crystal & symmetry & theory & DOS near E_F (about ±0.4 eV) [states/eV per atom] \\
\hline
LaPt2AlSi & P4/nmm & rVV10 & 0.680 \\